DFT results

When an In atom occupying a Ti lattice site (In(Ti)) in titanium ruthenium oxide TiRuO₄ (space group No. 65) (1 in 4) is calculated with revTPSS, the electronic density of states near the Fermi level (within about 0.4 eV) is 0.553 states/eV per atom, the spin polarization P close to the Fermi level is -16.68 %, the total magnetization of the cell is 4.422 Bohr magnetons and the maximum atom-resolved spin moment is 1.191 Bohr magnetons. We ran DFT-LDA on a neutral vanadium monovacancy (v(V)) in titanium vanadium silicide Ti₃V₂Si₃ (space group No. 193) (32-atom cell) and found that its electronic density of states near the Fermi level (within about 0.4 eV) is 0.665 states/eV per atom. When a neutral P monovacancy (V(P)) in SrCd₂PSb (space group No. 156) (30-atom cell) is calculated with DFT (PBEsol), the electronic density of states near the Fermi level (within about 0.4 eV) is 0.151 states/eV per atom. We ran DFT (PBEsol) on a Sc atom occupying a Ti lattice site (Sc(Ti)) in C15 TiCo₂ (12.5% Sc) and found that its electronic density of states near the Fermi level (within about 0.4 eV) is 1.382 states/eV per atom.